Formula	Symmetry	Case	Method	Remark	Result
NaBi2NbO6	P21/c	-	OFR2	-	effective mass of electrons 0.93 m_0
Pb5HgTe6	C2/m	-	r2SCAN	-	lattice parameter along the a axis 7.920 Å; unit cell dimension b 13.70 Å; c lattice constant 7.944 Å; mass density 8.186 g/cm^3; average nearest-neighbor distance 3.181 Å; ∠(a, c) of the conventional cell 109.6 deg
LaYRhCu	F-43m	(110) surface, 4.9 Å film	r2SCAN	-	average nearest-neighbor distance 2.679 Å; film thickness (nucleus to nucleus) 2.977 Å; minimum nearest-neighbour distance 2.578 Å
Pd4Cu3Sn2	C2/m	Sn_Cu[0] center (next to 8 Pd and 4 Sn), 36-atom cell, μi = μi(pure element)	SevenNet-0 (machine-learned potential)	-	formation energy E_f 0.16 eV
scheelite-type BaWO4	I41/a	Ag_W center, substitution level 1/4	HSE06	-	calculated largest spacing between adjacent energy levels near the Fermi level 1.919 eV; calculated energy separation between the highest filled and lowest empty states 1.608 eV; total spin moment ms of the cell 3 μB; maximum spin magnetic moment on a single atom 0.808 μB
HfW2Fe9	R-3m	V_W[0] center, 36-atom cell, μi = μi(pure element)	r2SCAN	-	formation energy E_f 3.09 eV
Mg2TeO5	C2/c	-	PBEsol	-	GH 67.58 GPa; E_VRH 173.1 GPa; VRH Poisson's ratio 0.281
CaMg2Cu2	P-1	-	PBEsol	-	Debye temperature from elastic constants 303.7 K
Cu2TeSe3	Cc	(010) surface, 5.7 Å film	TM	-	ionization potential 4.80 eV
Hf2Ta6Si3Ge	C2	-	SevenNet-0 (machine-learned potential)	-	bulk modulus K 192 GPa
LaCu2P2	I4/mmm	(100) surface, 7.7 Å film	r²SCAN+SOC	-	surface energy per unit area 1.13 J m⁻²
Zn3Se2Te	Cc	As substituting for Te, 25% As	HSE06	-	calculated largest spacing between adjacent energy levels near the Fermi level 1.917 eV; calculated energy separation between the highest filled and lowest empty states 0.000 eV
Rh5Ge2Si	Pbam	Ga substituting for Si, 1 in 4	r2SCAN	-	lattice parameter along the a axis 5.417 Å; unit cell dimension b 10.29 Å; c lattice constant 3.966 Å; doped-site bond distance d_avg, averaged over the 8 nearest neighbours 2.531 Å; change in average atomic volume 0.116 %
SrPt2As2	P21/c	(010) surface, 8.9 Å film	r2SCAN	-	average nearest-neighbor distance 2.613 Å; film thickness (nucleus to nucleus) 7.114 Å; minimum nearest-neighbour distance 2.448 Å
Zr2TiN2	C2/m	-	r2SCAN	-	lattice parameter along the a axis 10.16 Å; unit cell dimension b 4.683 Å; c lattice constant 6.214 Å
TiAu2Sn	P4/mmm	Ti_Au[0] center, calculated in a cell of 32 atoms	AM05	-	D(E) averaged from about 0.4 eV below to about 0.4 eV above EF 0.746 states/eV per atom
Na2ThF6	P-31m	Na_i[0] center, 27-atom cell, μi = μi(pure element)	mBEEF	doubtful: it includes the strain energy of another functional's geometry	formation energy E_f 1.22 eV
PtAg2Cu3	Pmmm	-	HSE06	doubtful: it includes the strain energy of another functional's geometry	enthalpy of formation 0.04 eV/atom
MgLaAgIn	F-43m	-	r2SCAN	-	V/N 25.0 Å³/atom
InAsS4	I-4	P_As center, substitution level 1/5	MS0	doubtful: it includes the strain energy of another functional's geometry	substitutional energy -1.05 eV
Ta4Nb2C5	C2/m	-	r2SCAN	-	lattice parameter along the a axis 5.458 Å; unit cell dimension b 9.445 Å; c lattice constant 5.451 Å; mass density 12.16 g/cm^3; average nearest-neighbor distance 2.147 Å; ∠(a, c) of the conventional cell 109.5 deg
Sc4Rh2AuCu	R-3m	Ni_Cu center, substitution level 1/4	r2SCAN	-	D(E) averaged from about 0.4 eV below to about 0.4 eV above EF 0.576 states/eV per atom
Sr3Al2Hf3O12	R3	neutral Al vacancy (site 2 of 2), 40-atom cell	HSE06	-	calculated largest spacing between adjacent energy levels near the Fermi level 3.929 eV; calculated energy separation between the highest filled and lowest empty states 0.000 eV; total spin moment ms of the cell 3 μB; maximum spin magnetic moment on a single atom 0.630 μB
Bi3AsS3	P21/m	(010) face, 10.3 Å thick	HISS	-	calculated smallest direct gap 0.539 eV